Task: estimate the r²SCAN+rVV10//rev-vdW-DF2 result for Mo(NH3)Cp2 adsorbed on Mo/N-terminated β-Mo2N(001) (remark: the same calculation in rev-vdW-DF2 missed its lab check; an adsorbate's ring lies on the surface, and has nearly left its metal).
Answer: formation energy (against Mo(s), CH4(g), NH3(g) and H2(g)) 9.40 eV

Task: estimate the r²SCAN ΔSCF on r²SCAN+rVV10 geometries result for a C atom (in C3H9Si; bonded to 3 H and Si, and to Ti of the surface) of reacted SiMe3(OMe) (split into C3H9Si (on Si and Ti) and CH3O (on Ti)) on TiSi2(001) (Strukturbericht C54, clean surface) (at a coverage of 0.64/nm²) (remark: its lab check passed, but had no case like this; the thin slab distorts; the surface is metastable, as it has a lower form; other products may be lower).
Answer: core-level C 1s binding energy (from the Fermi level, calibrated to one measured line) 284.49 eV

Task: estimate the DFT (r2SCAN) result for polar orthorhombic (Pca21) HfO2 with Sr on 6.25% of the cation sites and Mo on 6.25% of the cation sites (stress-free, Hf28Sr2Mo2O64 SQS supercell, one configuration) (remark: not checked against measurements; uncertain, as one strain is very soft).
Answer: Hill bulk modulus 170 GPa and Hill shear modulus 96 GPa

Q: What does hybrid DFT (HSE06) give for Ca on Al's site next to Si on Al's site in alpha-Al2O3 in R-3c (charge +2, spin 1, about C1 symmetry, nucleus: Ca with 6 O at 2.07 to 2.35 Å, part of the defect, 4.13 Å from the atom with the most spin) (remark: the isotropic part lacks core polarization)?
A: The principal ⁴³Ca hyperfine value (smallest in size) is -9.35 MHz, the principal ⁴³Ca hyperfine value (middle in size) is -12.1 MHz and the principal ⁴³Ca hyperfine value (largest in size) is -15.7 MHz.

Task: estimate the PBE0-D3(BJ)/SMD//B3LYP-D4 with 12 explicit outer waters result for the formation of [Hf(C6H4O2)(H2O)6]²⁺ from [Hf(OH)2(H2O)6]²⁺ and C6H6O2 with release of 2 H2O in aqueous solution (ligand, in any protonation state: catecholate) (remark: not checked against measurements, and ωB97M-V/SMD's mean absolute error on binding constants is 2.5 log units).
Answer: log10 of the equilibrium constant at 25 °C 7.0

Task: estimate the DFT (r2SCAN) result for an O atom (bonded to 3 Ga; 3.02 Å from the defect) at an O vacancy holding two H (charge 0; as two H on metals; the missing O was bonded to 1 In, 1 Ga and 1 Zn; nearest metals Ga at 1.7 Å, Zn at 2.1 Å, In at 2.3 Å, Ga at 3.3 Å and Ga at 3.7 Å) in In-Ga-Zn oxide (amorphous, 1:4:1 metal atomic ratio) (remark: not checked against measurements; a learned potential made the glass; with the core hole its sign may differ).
Answer: initial-state O 1s binding-energy shift (relative to its element's mean in the defect-free film) -0.12 eV and initial-state O 1s binding-energy shift (relative to the same atom without the defect) 0.04 eV

Task: estimate the ωB97M-V//r²SCAN+rVV10 result for the reaction Ca* + 2 HCl(g) + NH3(g) → Ca vacancy holding 2 H + CaCl2(NH3)(g) at a top Ca atom (originally bonded to 5 O) on bare CaO(100) surface (surface area of 1.37 nm² per cell) (remark: not checked against measurements).
Answer: overall reaction energy per atom removed -0.87 eV

Q: What does r²SCAN+rVV10 give for the reaction SiH4(g) → SiH3* + H* (dissociative adsorption; SiH3 goes to the As atom and H to the In atom) at two bonded surface atoms (bare In and bare As) on clean (110) surface of InAs (A = 1.57 nm² per surface cell)?
A: The zero-point correction to the activation barrier (from the adsorbed state) is -0.04 eV, the zero-point correction to the transition-state energy (relative to the separated reactants) is 0.00 eV, the zero-point correction to the adsorption energy before reaction is 0.04 eV and the zero-point correction to the reaction energy (from the separated reactants to the product) is 0.00 eV.

Task: estimate the DFT (r2SCAN) result for Pt on Ta's site in Aurivillius-phase SrBi2Ta2O9 in Cmc21.
Answer: distance from the Pt atom to its nearest neighbour, O (charge +5) 1.87 Å, displacement of the Pt atom from the lattice site (charge +5) 0.14 Å, distance from the Pt atom to its nearest neighbour, O (charge +4) 1.88 Å, displacement of the Pt atom from the lattice site (charge +4) 0.13 Å, distance from the Pt atom to its nearest neighbour, O (charge +1) 1.86 Å and displacement of the Pt atom from the lattice site (charge +1) 0.10 Å

Task: estimate the r²SCAN on HSE06 geometries result for a complex of Be replacing Si and Cl replacing C (Be(Si)–Cl(C)) in 4H-silicon carbide (4H polytype, charge 0, spin 1/2, on the hexagonal site of C and the quasi-cubic site of Si, about C1 symmetry, nucleus: Be with 3 C at 1.80 to 1.81 Å and 1 Cl at 2.23 Å, part of the defect, 3.89 Å from the atom with the most spin).
Answer: isotropic ⁹Be hyperfine coupling a -0.02 MHz, axial ⁹Be hyperfine coupling b (A∥ = a + 2b) -0.10 MHz, quadrupole coupling eQVzz/h of ⁹Be 2.02 MHz and net spin on the atom (in its Voronoi cell) 0.003 electrons

Q: What does transition-state theory on r²SCAN+rVV10 give for the reaction La-O + H2 → La-H + H-O of one molecule with one La-O bond in amorphous-phase La2O3 (single 2.44 Å bond chosen for low E_TS, 6 O around the attacked La and 4 La around the leaving O, whose other bonds make 90°, 119° and 137° with this one) (remark: not checked against measurements; a learned potential made the glass; the attacked bond doesn't fully break; no tunnelling or back reaction)?
A: The log10 of the prefactor in s⁻¹ (including the zero-point term, 25 °C) is 13.8, the log10 of the prefactor in s⁻¹ (including the zero-point term, 400 °C) is 13.3 and the log10 of the prefactor in s⁻¹ (including the zero-point term, 900 °C) is 13.1.

Task: estimate the RPBE on rescaled r²SCAN geometries result for a freestanding (100) thin film (t = 1.41 nm) of trimolybdenum silicide in Pm-3n (11 atomic layers thick, with two Mo/Si-terminated surfaces) (remark: this method missed its lab check on elements' work functions).
Answer: work function 4.45 eV

Q: What does r²SCAN on r²SCAN+rVV10 geometries give for a surface O atom (bonded to 3 Hf, and to Al of the adsorbate; 1.4 Å below the adsorbate-free surface's top heavy atom) beside intact adsorbed AlHMe2 on hydroxylated monoclinic HfO2 (-111) facet with 2.3 terminal OH and 2.3 μ-OH groups per nm² (at a coverage of 0.76/nm²) (remark: a bond of the surface opens)?
A: The Bader charge of O (ground state) is -1.44 e and the Bader charge of O (with the core hole, counting its charge) is -0.88 e.

Q: What does DFT (r2SCAN) give for Pd solute at the Σ5(310)[001] STGB in fcc Ir (Ir substitutional site, 2.9 Å off the boundary plane, 1 solute/0.94 nm²) (remark: this method missed its lab check)?
A: The segregation energy from a substitutional site in bulk Ir (negative if bound) is -0.07 eV.

Q: What does harmonic transition-state theory on optB88-vdW//rev-vdW-DF2 give for cleavage of CH3CH2CH3* into CH3CH2CH2* + H* on a D0₂₃ ZrAl3(110) slab terminated by Al (remark: the same calculation in rev-vdW-DF2 missed its lab check on barriers)?
A: The log10 of the forward rate constant in s⁻¹ (200 °C) is -1.7, the log10 of the forward rate constant in s⁻¹ (300 °C) is 0.7, the log10 of the forward rate constant in s⁻¹ (400 °C) is 2.3, the log10 of the backward rate constant in s⁻¹ (300 °C, per site at unit coverages) is 2.1 and the log10 of the reaction probability per collision from the gas (300 °C) is -11.5.

Q: What does optB86b-vdW give for the PtSSe/PtSe2 heterobilayer (PtSSe on top, ordered Se-Pt-S from the bottom) under interlayer sliding from AbC AbC to AbC BcA stacking (bottom-up stacking notation, uppercase anions, strained into a commensurate 1×1 cell) (remark: not checked against measurements; sensitive to the choice of valence shells)?
A: The interlayer binding energy (in AbC AbC stacking) is 24.14 meV/Å², the sliding barrier (out of AbC AbC stacking) is 42.51 meV per unit cell, the sliding barrier per area (out of AbC AbC stacking) is 3.652 meV/Å², the sliding barrier (out of AbC BcA stacking) is 10.38 meV per unit cell and the peak interlayer shear stress (out of AbC AbC stacking) is 861 MPa.

Task: estimate the r²SCAN+rVV10//rev-vdW-DF2 result for the elementary step Si2H6* → SiH3SiH2* + H* on NiSi(111) (Ni/Si termination, CO precoverage 8.6 nm⁻²) (in-plane cell area 1.16 nm²) (remark: not checked against measurements; the surface itself rearranges; the layer rearranges into a higher form than its reference, and a lower one may exist).
Answer: reaction energy (each species adsorbed separately) 0.21 eV

Task: estimate the RPBE on rescaled PBEsol geometries result for the B step (close-packed, with a triangular microfacet) on the (111) surface of Pt in Fm-3m (unreconstructed, one layer high, from the vicinal (221) surface with terraces 8.0 Å wide) (remark: such dipoles came out smaller than the few measured ones).
Answer: step dipole moment per period (positive if it lowers the work function) 0.162 D

Q: What does rev-vdW-DF2 give for the reaction Ru(C2H5)Cp(CO)2* + O* → Ru(CH3CH)Cp(CO)2* + OH* on Ru(10-15) precovered with 5.9 O per nm² (in-plane cell area 1.69 nm²) (remark: this method missed its lab check on clean surfaces' barriers; the layer rearranges into a higher form than its reference, and a lower one may exist; the search may have missed a lower arrangement of the layer)?
A: The activation barrier from the separately adsorbed reactants is 1.24 eV.

Task: estimate the r²SCAN on r²SCAN+rVV10 geometries result for a surface O atom (bonded to 2 Sn; accepting an H bond from N, accepting an H bond from O; 0.7 Å below the adsorbate-free surface's top heavy atom) beside the adsorbed product of the step (O)2Sn(NMe2)2* + H2O → (O)2Sn(NMe2)(OH)* + HNMe2 (earlier: Sn(NMe2)4 binds at O-H and loses NMe2 as HNMe2, then the grafted group loses NMe2 as HNMe2 to another O-H) on rutile SnO2(110) hydroxylated to 4.7 terminal OH and 4.7 bridging OH per nm² (at a coverage of 0.78/nm²) (remark: one NMe2 had taken a further hydrogen beforehand, which the equation doesn't show; the product may have lower forms).
Answer: Bader charge of O (ground state) -1.28 e and Bader charge of O (with the core hole, counting its charge) -0.79 e

Task: estimate the HISS + transition-state theory with r²SCAN prefactors result for amorphous indium gallium zinc oxide (In:Ga:Zn = 2:3:1 in atomic ratio) with interstitial hydrogen (realization no. 1 of the 174-atom cell) (remark: a learned potential made the glass; the activation energy is too high, to judge by measurements).
Answer: log10 of the diffusivity's Arrhenius prefactor in cm²/s (charge +1, 100 to 400 °C) -1.0

Task: estimate the r²SCAN on r²SCAN+rVV10 geometries result for a surface Si atom (bonded to 3 N, and to C of the adsorbate; 0.5 Å above the adsorbate-free surface's top heavy atom) beside reacted ZnEt2 (split into C2H5Zn (on N) and C2H5 (on Si)) on clean β-Si3N4(10-10) surface (at a coverage of 0.76/nm²) (remark: other products may be lower).
Answer: Bader charge of Si (ground state) 3.01 e and Bader charge of Si (with the core hole, counting its charge) 2.69 e

Task: estimate the optB86b-vdW on r²SCAN geometries result for dissolved Bi in Rh in Fm-3m (remark: the same calculation in r2SCAN missed its lab check on differences between solutes).
Answer: equilibrium activation energy of diffusion by vacancies, from its most stable site 3.35 eV

Task: estimate the r²SCAN with semicore states result for an O atom (bonded to 1 In and 2 Ga at 1.89 to 2.17 Å) in amorphous In-Ga oxide (In:Ga = 1:5) (defect-free, quenched sample 4) (remark: such values missed their lab check; a learned potential made the glass).
Answer: quadrupole coupling C_Q of ¹⁷O 3.83 MHz